Calculated properties

Compound; Case; Method; Remark; Electron barrier (interface that the polarization points away from) [eV]; Electron barrier (interface that the polarization points toward) [eV]; Hole barrier (interface that the polarization points away from) [eV]; Hole barrier (interface that the polarization points toward) [eV]
a shorted capacitor of polar (Pca21) ZrO2 (001) between W(110) electrodes; 8 cation planes thick, bcc W strained to fit the film, abrupt single-domain model, polarization counted from cubic fluorite, with 1/2 O removed and 1/2 N added for each outermost cation at its top interface, polarized away from the top interface; PBEsol with a finer k-mesh on r2SCAN+rVV10 geometries; the same calculation in HSE06 missed its lab check; 1.22; 1.63; 2.63; 2.21
a shorted capacitor of wurtzite Al0.67Sc0.33N (0001) between Pt(111) electrodes; 8 cation planes thick, ordered alloy with zigzag chains of the rarer cation, fcc Pt strained to fit the film, single domain, with 1/3 O added for each outermost cation at its top interface, polarized away from the top interface; r2SCAN+rVV10; "the same calculation in HSE06 missed its lab check; an interface reacted"; 1.51; 2.23; 1.90; 1.19